First-principles data

formula	theory	P-L bond length (L bound through I) [Å]	q$_{IAO}$ of the central P [e]	net Bader charge on the P center [e]
gaseous PI3	PBE0-D3(BJ)	2.448	0.19	0.40